- MoSeTe, two-dimensional crystal: PBE (remark: doubtful) electron affinity 4.23 eV
- InAl2Sb3 [P3m1], (11-20) surface, 8.8 Å film: PBE ionization potential 4.74 eV